DFT results

Task: estimate the PBE0-D3(BJ) result for the gas-phase reaction TiCl4(SMe2) → TiCl4 + Me2S.
Answer: interatomic distance from titanium to the sulfur atom of the leaving ligand in the reactant 2.672 Å, total Wiberg-Mayer bond order to the leaving ligand 0.35, reciprocal of the compliance constant of the bond that breaks 49 N/m, net Bader charge on the leaving group in the reactant 0.13 e and electronic dissociation energy to frozen fragments 97 kJ/mol